Calculated properties

| compound | system | functional | remark | result |
|---|---|---|---|---|
| polar dissociation of an isolated InHCl molecule to InH⁺ and Cl⁻ by electron impact | - | ωB97M-V//ωB97X-D3(BJ) | not checked against measurements | minimum energy thermochemically required for the reaction at 0 K 7.15 eV |
| lanthanum and tungsten co-doped Hf0.5Zr0.5O2, monoclinic P21/c polymorph, 12.5% and 6.25% of cation sites respectively | stress-free, one quasi-random Hf13Zr13La4W2O64 cell | DFT-LDA | not checked against measurements; the monoclinic phase is strongly distorted | orientationally averaged ε∞ 5.22 |